Simulation summary

Crystal	Space group	System	Method	Result
RuTi3Ni4Ge4	P3m1	-	PET-OMat-S (machine-learned potential)	enthalpy of formation -0.31 eV/atom
C14H4Br10	P-1	at a pressure of 3 GPa	HSE06+D3	calculated E_g 3.50 eV
BeHgGe2N4	C222	-	r2SCAN meta-GGA	calculated E_g 0.00 eV
MnPtTe	R3m	-	PBEsol+DMFT	largest screened d-shell local moment in the paramagnetic phase 4.712 μB; max. instantaneous d moment 4.743 μB
Mn2Co3Ga	P-3m1	-	GGA-PBEsol	enthalpy of formation -0.16 eV/atom
Hf2Si	I4/mcm	+3% [100] uniaxial strain	r2SCAN meta-GGA	calculated E_g 0.00 eV
Ba2SrCaTe4	P2/m	-	HSE06 hybrid DFT	calculated E_g 2.26 eV
HfTi2Ga4	Immm	at a pressure of 4 GPa	GGA-PBEsol	volume per atom 15.6 Å^3/atom
FePtO4	Imm2	-	HSE06 hybrid DFT	largest on-site spin moment 1.763 μB
Pb3Au2Hg2Sb4	P-3m1	-	GGA-PBEsol	volume per atom 27.3 Å^3/atom
8H-SiC	P63mc	[11-20], [1-100] shear strain component = +5.4%	Tersoff (force field)	elastic strain energy 16.93 meV atom⁻¹; shear stress τ 9.653 GPa
FeCoPt	P63/mmc	at a pressure of 3 GPa	mBEEF	DOS near E_F (about ±0.2 eV) 0.286 states/eV per atom; spin polarisation near the Fermi level -3.18 %; largest on-site spin moment 3.044 μB
Ca2AuO2Cl	R-3m	(0001) in-plane biaxial strain of +2%, no out-of-plane cell relaxation	r2SCAN meta-GGA	effective mass of electrons 0.60 m_e
ZrFeGa5	P4/mmm	-	PBEsol+DMFT	largest screened d-shell local moment in the paramagnetic phase 0.262 μB; max. instantaneous d moment 1.703 μB; mass enhancement factor 1.226
HfFeRhIn	P4/nmm	-	r2SCAN meta-GGA	crystallographic density D_x 12.00 g/cc; mean nearest-neighbour distance 2.704 Å
B2SbAs	P3m1	-	r2SCAN meta-GGA	volume per atom 15.9 Å^3/atom